Computed values

Within r²SCAN, LaNi2Cu9 (space group I41/amd) is found to have a mean La Bader volume of 20.2 Å³, a mean Ni Bader volume of 12.3 Å³ and a mean Cu Bader volume of 12.8 Å³. Within r²SCAN, FePd5Au6 (space group Immm) is found to have a mean Fe Bader volume of 10.9 Å³, a mean Pd Bader volume of 15.3 Å³ and a mean Au Bader volume of 17.5 Å³. Pd8Si2Te (space group C2/m) was studied in r²SCAN, where its mean Pd Bader volume equals 16.2 Å³, its mean Si Bader volume equals 9.9 Å³ and its mean Te Bader volume equals 20.7 Å³. Ti5FeZn4 (space group P4/mmm) was studied in r²SCAN, where its mean Ti Bader volume equals 11.6 Å³, its mean Fe Bader volume equals 17.1 Å³ and its mean Zn Bader volume equals 18.8 Å³. Nb3CoAl2C (space group Fd-3m) was studied in r²SCAN, where its mean Nb Bader volume equals 14.7 Å³, its mean Co Bader volume equals 22.4 Å³, its mean Al Bader volume equals 9.9 Å³ and its mean C Bader volume equals 11.3 Å³. Within r²SCAN, TiTaWRh (space group F-43m) is found to have a mean Ti Bader volume of 9.5 Å³, a mean Ta Bader volume of 14.3 Å³, a mean W Bader volume of 20.0 Å³ and a mean Rh Bader volume of 19.1 Å³. Within r²SCAN+rVV10, Pb2Cl3F (space group C2/m) is found to have a mean Pb Bader volume of 23.2 Å³, a mean Cl Bader volume of 32.0 Å³ and a mean F Bader volume of 15.8 Å³. La2Au3SnGe4 (space group P-4m2) was studied in r²SCAN, where its mean La Bader volume equals 23.4 Å³, its mean Au Bader volume equals 24.7 Å³, its mean Sn Bader volume equals 23.7 Å³ and its mean Ge Bader volume equals 19.2 Å³. Within r²SCAN+U, Ra3Fe2AmO9 (space group P-3m1) is found to have a mean Ra Bader volume of 23.9 Å³, a mean Fe Bader volume of 8.0 Å³, a mean Am Bader volume of 13.3 Å³ and a mean O Bader volume of 12.8 Å³. MnRu2Ir5 (space group I4/mmm) was studied in r²SCAN, where its mean Mn Bader volume equals 9.1 Å³, its mean Ru Bader volume equals 12.6 Å³ and its mean Ir Bader volume equals 15.4 Å³. Mg3Zn4 (space group P63/m) was studied in r²SCAN, where its mean Mg Bader volume equals 6.8 Å³ and its mean Zn Bader volume equals 24.5 Å³. Within r²SCAN, Zr4C2SbSe (space group P-6m2) is found to have a mean Zr Bader volume of 13.5 Å³, a mean C Bader volume of 15.6 Å³, a mean Sb Bader volume of 29.1 Å³ and a mean Se Bader volume of 24.1 Å³. C16H10CuF6N2O2 (space group P-1) was studied in r²SCAN+rVV10, where its mean N Bader volume equals 12.5 Å³, its mean H Bader volume equals 6.1 Å³, its mean Cu Bader volume equals 10.9 Å³, its mean C Bader volume equals 9.4 Å³, its mean O Bader volume equals 13.1 Å³ and its mean F Bader volume equals 15.0 Å³. Within r²SCAN+rVV10, K3TlAs2 (space group Ibam) is found to have a mean K Bader volume of 25.2 Å³, a mean Tl Bader volume of 26.9 Å³ and a mean As Bader volume of 49.7 Å³. Within r²SCAN+rVV10, Ag2SiTe3 (space group Cmc21) is found to have a mean Ag Bader volume of 24.8 Å³, a mean Si Bader volume of 17.0 Å³ and a mean Te Bader volume of 37.6 Å³. Y3Al2Ge4 (space group C2/m) was studied in r²SCAN, where its mean Y Bader volume equals 16.3 Å³, its mean Al Bader volume equals 10.1 Å³ and its mean Ge Bader volume equals 31.4 Å³.